Computed values

We ran r2SCAN on Ta2GaC MAX phase in P63/mmc, #194 and found that its electrical resistivity at 300 K is 19.3 uOhm cm. We ran r2SCAN on Ti2CN in R-3m, #166 and found that its electrical resistivity at 300 K is 13.0 uOhm cm. We ran PBEsol on TaSb2 in C2/m and found that its electrical resistivity at 300 K is 44.8 uOhm cm. When Zr3HgO in Cmcm, #63 is calculated with r2SCAN, the electrical resistivity at 300 K is 56.1 uOhm cm. We ran r2SCAN on Y5SiS4 in I4/m, #87 and found that its electrical resistivity at 300 K is 20.0 uOhm cm. We ran r2SCAN on rock-salt SnAs in Fm-3m and found that its electrical resistivity at 300 K is 9.4 uOhm cm. Experiment gives it a resistivity of 50 μΩ cm (298 K). We ran r2SCAN on LaAu2Al3 in C2/m, #12 and found that its electrical resistivity at 300 K is 29.2 uOhm cm. When LaPd5 in P6/mmm, #191 is calculated with PBEsol, the electrical resistivity at 300 K is 38.1 uOhm cm. We ran PBEsol on Ru7B3 in P63mc and found that its electrical resistivity at 300 K is 135.2 uOhm cm. When Ho3P2S in Immm, #71 is calculated with r2SCAN, the electrical resistivity at 300 K is 14.3 uOhm cm. We ran r2SCAN on C40 niobium disilicide and found that its electrical resistivity at 300 K is 30.9 uOhm cm. When it is measured, the resistivity is 50.4 μΩ cm (bulk material, depends strongly on preparation). When ScZr4N5 in I4/m, #87 is calculated with PBEsol, the electrical resistivity at 300 K is 12.3 uOhm cm. When ErPtGe in Pnma is calculated with r2SCAN, the electrical resistivity at 300 K is 32.8 uOhm cm. We ran PBEsol on Ba2In7Ge in P-4m2, #115 and found that its electrical resistivity at 300 K is 33.9 uOhm cm. When Ti2InN MAX phase is calculated with r2SCAN, the electrical resistivity at 300 K is 33.6 uOhm cm. We ran PBEsol on VMo2C2 in R-3m, #166 and found that its electrical resistivity at 300 K is 24.8 uOhm cm. When Ti3GaN in Cmcm, #63 is calculated with r2SCAN, the electrical resistivity at 300 K is 30.1 uOhm cm. When PdPtSi2 in P21/m is calculated with r2SCAN, the electrical resistivity at 300 K is 18.3 uOhm cm. We ran PBEsol on TlY5Te4 in I4/m, #87 and found that its electrical resistivity at 300 K is 39.7 uOhm cm. We ran r2SCAN on CaLaSi4 in I-4m2 and found that its electrical resistivity at 300 K is 28.6 uOhm cm. When ScNi4Sn in F-43m, #216 is calculated with r2SCAN, the electrical resistivity at 300 K is 51.6 uOhm cm. We ran r2SCAN on TiVN in P4/nmm, #129 and found that its electrical resistivity at 300 K is 16.0 uOhm cm. We ran r2SCAN on ScIn2 in Cmmm, #65 and found that its electrical resistivity at 300 K is 18.9 uOhm cm. When CaPt4Si2 in P42/mnm is calculated with PBEsol, the electrical resistivity at 300 K is 27.5 uOhm cm. When La2Al7 in P-3m1, #164 is calculated with r2SCAN, the electrical resistivity at 300 K is 26.9 uOhm cm. When Ca2Pd2Sn in C2/c, #15 is calculated with r2SCAN, the electrical resistivity at 300 K is 42.0 uOhm cm. When Er6BeS5 in C2/m, #12 is calculated with r2SCAN, the electrical resistivity at 300 K is 27.2 uOhm cm. We ran r2SCAN on Mo3Al2Si4 in C2, #5 and found that its electrical resistivity at 300 K is 55.8 uOhm cm. When CaZn5 in P6/mmm, #191 is calculated with r2SCAN, the electrical resistivity at 300 K is 12.2 uOhm cm. When Heusler ScPd2Al is calculated with PBEsol, the electrical resistivity at 300 K is 20.7 uOhm cm. When Hg3Tl3S in P21/m, #11 is calculated with r2SCAN, the electrical resistivity at 300 K is 94.8 uOhm cm. When In2SbSe in P4/mmm, #123 is calculated with PBEsol, the electrical resistivity at 300 K is 19.7 uOhm cm.